Crystal, Space group, System, Theory, Result
NbTe2Se, Pm, -, rev-vdW-DF2, DOS within ~0.4 eV of E_F 0.487 states/eV per atom
Cu6InO8Cl, Fm-3m, "neutral In(i), 32-atom supercell, referenced to the pure elements", DFT (PBEsol), E_f 0.0 eV
PdAu3Al, C2/m, -, HISS, DOS within ~0.2 eV of E_F 0.226 states/eV per atom
Ca3Pt2Ga9, C2/m, "neutral Ca(Pt), 28-site supercell", r2SCAN meta-GGA, average outward movement of the atoms coordinating the defect site 0.108 angstrom; largest host-atom relaxation distance 0.646 angstrom